First-principles data

Within HSE06, Ge2TeSe (space group Pmc2_1) is found to have a calculated band gap of 1.04 eV. InSr4As3Te (space group Pbam) was studied in HSE06, where its calculated band gap equals 1.53 eV. CdSrB2O5 (space group C2/c) was studied in r2SCAN, where its calculated band gap equals 3.98 eV. MgBaTe2 (space group Pnma) was studied in HSE06, where its calculated band gap equals 2.40 eV. Within HSEsol, Ti2GeO6 (space group I41/amd) is found to have a calculated band gap of 3.85 eV. Sn2K2O3 (space group P4_2/nnm) was studied in HSE06, where its calculated band gap equals 1.79 eV. Within an optimally tuned hybrid with spin-orbit coupling, γ-magnesium orthogermanate is found to have a calculated band gap of 6.68 eV. As measured, Mg2GeO4 (spinel, Fd-3m) has an optical gap of 5.1 eV (film, spectroscopic ellipsometry). ZnPt10OsNi4 (space group P4/mmm) was studied in r2SCAN, where its calculated band gap equals 0.00 eV.